Calculated properties

When B2H6 adsorbed on bare Ni(111) (coverage 1.20 per nm², intact) is calculated with r2SCAN+rVV10 (remark: at best metastable, as a reacted form is lower in r2SCAN+rVV10), the shortest interfacial B-Ni bond, adsorbate B to substrate Ni is 2.06 angstrom, the shortest interfacial H-Ni bond, adsorbate H to substrate Ni is 1.57 angstrom and the largest change in boron-hydrogen bond length on adsorption is 0.149 angstrom. When the BH3/NiAl(110) adsorption system with a bare substrate (coverage 1.08 per nm², intact) is calculated with rev-vdW-DF2, the shortest interfacial B-Ni bond, adsorbate B to substrate Ni is 2.15 angstrom.